Computed values

With PBEsol, we obtain for Ag2GaAlO4 [Pmma] a lowest zone-center optical phonon frequency (negative if imaginary) of 42.59 cm^-1.

With MACE-MPA-0 (machine-learned potential), we obtain for Sn$_{5}$Si$_{3}$ [Pm] a lowest zone-center optical phonon frequency (negative if imaginary) of 43.68 cm^-1.

Calculations on zinc-blende ZnO (-1.2% axial strain in the [001] direction) with PBEsol yield a lowest zone-center optical phonon frequency (negative if imaginary) of 381.0 cm^-1.

With r2SCAN, we obtain for Sr$_{2}$Pd$_{3}$ [Immm] a lowest zone-center optical phonon frequency (negative if imaginary) of 75.51 cm^-1.

Calculations on MgZr$_{3}$P [Pm$\bar{3}$m] with LDA yield a lowest zone-center optical phonon frequency (negative if imaginary) of 52.76 cm^-1.

With PET-MAD-S 1.6 (machine-learned potential), we obtain for SnCGeSi$_{5}$ [Pmm2] (strained +2.25% in shear between [001] and [010]) a lowest zone-center optical phonon frequency (negative if imaginary) of 81.53 cm^-1.

Calculations on ScCdPt$_{2}$In$_{2}$ [P$\bar{4}$m2] with r2SCAN yield a lowest zone-center optical phonon frequency (negative if imaginary) of 75.90 cm^-1.

With r2SCAN, we obtain for V2NiPd5 [I4/mmm] (remark: doubtful) a lowest zone-center optical phonon frequency (negative if imaginary) of 56.28 cm^-1.

With r2SCAN+D3(BJ), we obtain for zirconium disulphide (ZrS$_{2}$) [R$\bar{3}$m] a lowest zone-center optical phonon frequency (negative if imaginary) of 20.70 cm^-1.

Calculations on FeNi$_{2}$Te$_{4}$ [C2/m] with PET-OMat-S (machine-learned potential) yield a lowest zone-center optical phonon frequency (negative if imaginary) of 55.86 cm^-1.

With HISS, we obtain for Ir4As4TeSe3 [R3] a lowest zone-center optical phonon frequency (negative if imaginary) of 121.2 cm^-1.

Calculations on In$_{2}$GaN$_{2}$As [P3m1] with PET-OMat-S (machine-learned potential) yield a lowest zone-center optical phonon frequency (negative if imaginary) of 55.43 cm^-1.

Calculations on TiZrAg [I4mm] with PBEsol yield a lowest zone-center optical phonon frequency (negative if imaginary) of 124.8 cm^-1, an e-ph resistivity at 300 K (I ∥ ab) of 30.28 μΩ·cm, a phonon-limited resistivity along the c axis at 300 K of 19.80 μΩ·cm, a λ of 0.323 and a mean free path l$_{e}$ of conduction electrons at 300 K of 6.973 nm.

With r2SCAN, we obtain for YGaF$_{6}$ [R$\bar{3}$] a lowest zone-center optical phonon frequency (negative if imaginary) of 94.66 cm^-1, a one-third of the trace of the high-frequency dielectric tensor of 2.073, a n$_{avg}$ (long-wavelength limit, mean over directions) of 1.440 and an optical anisotropy Δn (n$_{e}$ − n$_{o}$) of 0.007.

With PET-OMat-S (machine-learned potential), we obtain for Au2In2BiSb [P-4m2] a lowest zone-center optical phonon frequency (negative if imaginary) of 37.70 cm^-1.

Calculations on NiCu4 [I4/m] (-1.2% biaxial strain in the (001) plane) with PET-OMAD-S (machine-learned potential) yield a lowest zone-center optical phonon frequency (negative if imaginary) of 167.9 cm^-1.